Calculated properties

BaBeSiO4 in P63 was studied in r2SCAN, where its theoretical least direct gap equals 5.46 eV.
SiClF3 in Cmc21 was studied in r2SCAN+D4, where its formation energy equals -2.91 eV/atom.
Na2AuBi in P63/mmc was studied in r2SCAN, where its volume equals 26.6 Å³/atom.
Within r2SCAN, ZrTiRe2 in Fm-3m is found to have a theoretical band gap of 0.00 eV.
Rb2MnCl4 in I4/mmm was studied in r2SCAN+rVV10, where its density equals 3.06 g/cm³, its energy above competing phases equals -3 meV/atom and its cohesive energy equals 3.56 eV/atom. Experiment gives it a density of 2.97 g/cm³ (K2NiF4 type, immersion).
Within PBE, ZrRhB in P-62m is found to have a theoretical band gap of 0.00 eV.
DyRh3B2 in P6/mmm was studied in PBE (remark: 4f moments left out), where its net magnetic moment equals 0.00 μB/atom.
IrPS in Pca21 was studied in r2SCAN, where its density equals 9.30 g/cm³, its energy above competing phases equals -212 meV/atom and its cohesive energy equals 5.37 eV/atom. In experiments on IrPS (pyrite type), the density is 9.4 g/cm³ (298 K, X-ray density).
HfTi2N3Cl3 in Pmmn was studied in r2SCAN+rVV10, where its volume equals 17.6 Å³/atom.
Within r2SCAN+U, LuCrF6 in Fm-3m is found to have a largest atomic moment of 2.41 μB, a magnetisation of 0.00 T and a lead of parallel spins over the best other order of -1 meV per magnetic atom.
FeOsIr in Amm2 was studied in r2SCAN, where its net magnetic moment equals 0.00 μB/atom.
WIBr2 in Cc was studied in r2SCAN+U, where its volume equals 32.5 Å³/atom.